Simulation summary

When neutral V_As in CuAu-ordered Ga0.5Al0.5As (64-atom simulation cell, with respect to the elemental phases) is calculated with r2SCAN (remark: doubtful: it includes the strain energy of another functional's geometry), the formation enthalpy is 3.93 eV.
When Mg2Sn2As3(11-20) surface in R3m (t_film = 8.1 Å) is calculated with PBEsol (remark: doubtful: it includes the strain energy of another functional's geometry), the specific surface energy is 0.50 J/m^2.
When a sheet of rhombohedral graphite (C) in R-3m (3 layers) is calculated with rVV10, the cleaving energy is 0.49 J/m^2.
We ran PBEsol on TiMoSi2(100) surface in Imm2 (t_film = 4.6 Å) and found that its vacuum work function is 3.97 eV.
We ran TPSS on Ta3NbV2N6 in P3 (remark: doubtful: it includes the strain energy of another functional's geometry) and found that its TaNbN2–TaVN2 mixing energy (P31m endmembers as reference) is 4.798 meV atom⁻¹.
We ran r2SCAN on a neutral Sr vacancy in SrAl4 in I4/mmm (45-atom cell) and found that its mean radial displacement of the defect's first coordination shell (positive outward) is -0.032 Å and its largest atomic shift in the host crystal is 0.060 Å.
When Pb3SSeTe(11-20) surface in P3m1 (t_film = 8.6 Å) is calculated with PBE (remark: doubtful: it includes the strain energy of another functional's geometry), the specific surface energy is 0.23 J/m^2.
When a neutral In-on-Mg antisite in Mg2In3AlO8 in R-3m (28-atom cell, from the pure elements) is calculated with PET-OMat-S (machine-learned potential), the formation enthalpy is 3.45 eV.
We ran r²SCAN+D4 on Br_Te in Bi2TeI in R-3m (25% Br-doped) and found that its calculated energy gap between occupied and unoccupied states is 0.000 eV.
We ran HSE06@PBE on In2Al2P3As in Pmm2 and found that its calculated energy gap is 1.86 eV.
When a freestanding sheet of CdI2-type iron(II) bromide (N = 4 layers) is calculated with rev-vdW-DF2, the average nearest-neighbor distance ⟨dNN⟩ is 2.602 Å, the distance between the outermost atomic planes is 21.73 Å and the average interlayer distance d is 6.238 Å.
We ran PBEsol on neutral O_i in neighborite (sodium magnesium fluoride) (calculated in a cell of 40 atoms) and found that its calculated widest DOS gap near the Fermi level EF is 3.542 eV and its calculated energy gap between occupied and unoccupied states is 3.542 eV.
We ran PBEsol on Sb_Zr in Zr3Ge3N8 in R3 (1-in-6 replacement) (remark: doubtful: the moment doesn't fit the electron count, so bands are partly filled on this k-mesh) and found that its net spin magnetic moment per cell is 0.776 Bohr magnetons and its maximum local spin moment is 0.126 Bohr magnetons.
When CoAg(11-20) surface in P-6m2 (t_film = 8.0 Å) is calculated with PBE (remark: doubtful: it includes the strain energy of another functional's geometry), the specific surface energy is 1.06 J/m^2.
When Hg_Cd in D019 Mg0.25Cd0.75 in P63/mmc (1-in-18 replacement) is calculated with AM05 (remark: doubtful: it includes the strain energy of another functional's geometry), the energy of substitution is -0.25 eV.
We ran PET-OMat-S (machine-learned potential) on the (10-10) surface of Na2LiSn in P63/mmc (13.0 Å film) and found that its specific surface energy is 0.49 J/m^2.
When ordered Ge0.75Si0.25(10-11) surface in R-3m (3.4 Å thick hydrogen-passivated film) is calculated with PBEsol, the electron affinity (EA) is 3.12 eV.
We ran PET-MAD-S 1.6 (machine-learned potential) on Si_Sb in Ga3PAsSb in P3m1 (1-in-4 replacement) and found that its energy of substitution is 0.40 eV.
We ran optB88-vdW on zinc silicon nitride in R3m (remark: doubtful: it includes the strain energy of another functional's geometry) and found that its heat of formation is -0.77 eV atom⁻¹.
When thorium(110) surface in Fm-3m (t_film = 5.3 Å) is calculated with r2SCAN, the density of states within about 0.2 eV of the Fermi energy is 1.835 states/eV per atom.
When a vanadium-for-titanium substitution in Ti2CGe MAX phase (1-in-16 replacement) is calculated with PBE (remark: doubtful), the energy of substitution is 0.71 eV.
We ran PBE+D3 on P_Se (site 2 of 3) in Sb4SSe3I4 in Pm (1-in-6 replacement) (remark: doubtful: it includes the strain energy of another functional's geometry) and found that its energy of substitution is 1.65 eV.
When ordered ZnSe0.5Te0.5 in P3m1 is calculated with r2SCAN, the unit-cell parameter a is 4.163 Å and the c-axis length is 6.836 Å.
When neutral V_S in wurtzite cadmium sulfide (S-rich case, periodic cell with 36 atoms) is calculated with PBE, the formation enthalpy is 2.60 eV.